According to r²SCAN, Sc4RuPd (space group P4/mmm, no. 123) has an electrons per atom (filled shells, Sc 3d) of 1.8, a band centre from the Fermi level (filled shells, Sc 3d) of -1.53 eV, an electrons per atom (filled shells, Ru 4d) of 7.5, a band centre from the Fermi level (filled shells, Ru 4d) of -2.07 eV, an electrons per atom (filled shells, Pd 4d) of 9.3 and a band centre from the Fermi level (filled shells, Pd 4d) of -3.76 eV.
According to r2SCAN+rVV10, NiAu2Bi4 (space group R-3m) has an electrons per atom (filled shells, Bi 6p) of 3.2 and a band centre from the Fermi level (filled shells, Bi 6p) of -3.17 eV.
According to r²SCAN, Y2InGe2 (space group Cmmm) has an electrons per atom (filled shells, Ge 4s) of 1.3, a band centre from the Fermi level (filled shells, Ge 4s) of -9.22 eV, an electrons per atom (filled shells, Ge 4p) of 2.9 and a band centre from the Fermi level (filled shells, Ge 4p) of -3.54 eV.
At the r²SCAN level, LiCrS2 (space group P-3m1, no. 164) shows an electrons per atom (filled shells, Cr 3d) of 4.7, a band centre from the valence band top (filled shells, Cr 3d) of -2.03 eV, an electrons per atom (filled shells, S 3p) of 4.9 and a band centre from the valence band top (filled shells, S 3p) of -2.78 eV.